Simulation summary

Task: estimate the r2SCAN+rVV10 result for diamond(100)-(2×1), with one H on each dimer atom, after replacing 7.9 H per nm² by F (lateral cell area of 1.01 nm²) (remark: from a provisional projection).
Answer: ICOHP(F-C), mean for added F bonded to 1 C -11.76 eV and mean BO(F–C) by ICOBI, added F bonded to 1 C 0.87